Computed values

At the PBEsol level, the band of the umbrella of CH3 bonded to Si (3 modes per cell) at the reacting site before the step O-SiMe3* + Si2Cl6 → O-Si(SiCl3)Cl2* + SiMe3Cl (earlier: SiMe3(NMe2) binds at O-H and loses NMe2 as HNMe2; SiCl3 = trichlorosilyl) on alpha-cristobalite SiO2 (101) surface carrying 4.9 × 10¹⁴ single silanols/cm² (cell area 1.6 nm²) (remark: not checked against measurements; rough, from few k-points) shows an IR intensity per cell summed over both in-plane directions of 99 km/mol.
At the PBEsol level, the band of the skeletal bend at C bonded to two C and O (mixed with the skeletal bend at Ir bonded to four O and Si; the 4th highest in wavenumber of 4 such; 2 modes per cell) at the reacting site after the step Si-H* + Ir(acac)3 → Si-Ir(acac)2* + Hacac on Si(100)-(2×1) with the dangling bond of each dimer atom saturated by H (cell area 1.2 nm²) (remark: not checked against measurements; the product may have lower forms) shows an out-of-plane IR intensity per cell of 0.3 km/mol.
At the PBEsol level, the band of the Si-C stretch of CH2 bonded to C and Si (2 modes per cell) at the reacting site after the step N-H* + Si(nPr)Cl3 → N-Si(nPr)Cl2* + HCl on (0001) face of beta-Si3N4 carrying 6.0 NH2 sites and 6.0 NH sites per nm² (cell area 1.5 nm²) (remark: not checked against measurements; the product may have lower forms) shows an out-of-plane IR intensity per cell of 3.6 km/mol.
At the PBEsol level, the band of the symmetric Mo-F stretch of F bonded to Mo (one mode per cell) at the reacting site before the step O-MoF5* + H2O → O-MoF4(OH)* + HF (earlier: MoF6 binds at O-H and loses F as HF) on hydroxylated monoclinic HfO2(-111) slab carrying 2.3 bridging and 2.3 terminal OH groups per square nanometer (cell area 1.3 nm²) (remark: not checked against measurements; other bonds also changed, which the equation doesn't show) shows an out-of-plane IR intensity per cell of 49 km/mol.
At the rev-vdW-DF2 level, the band of the Mo-C stretch of C bonded to three Mo and O (one mode per cell) at the reacting site after the step CoCp(CO)2 → Co(C5H5)(CO)* + CO* on Mo(110) (clean) (cell area 1.1 nm²) (remark: not checked against measurements; the product may have lower forms) shows an out-of-plane IR intensity per cell of 0.2 km/mol.
At the rev-vdW-DF2 level, the band of the Ge-N stretch of N bonded to two C and Ge (mixed with the skeletal bend at N bonded to two C and Ge; the higher in wavenumber of 2 such; one mode per cell) at the reacting site after the step Ge-H* + Hf(NEtMe)4 → Ge-NEtMe* + HfH(NEtMe)3 on Ge(100)-(2×1), with one H on each dimer atom (1.3 nm² cell) (remark: not checked against measurements; the product may have lower forms) shows an out-of-plane IR intensity per cell of 4.6 km/mol.